First-principles data

GGA-PBEsol run on Cu₂SiO₄ [I4₁/amd], +0.75% uniaxial strain along [001] finished: near-EF spin polarization = -5.18 %, largest atomic spin magnetic moment = 0.581 Bohr magnetons, strain energy per atom = -0.172 meV atom⁻¹
GGA-PBEsol run on VTe₂, 2D sheet finished: near-EF spin polarization = -22.32 %, mean 2D Young's modulus = 49.08 N/m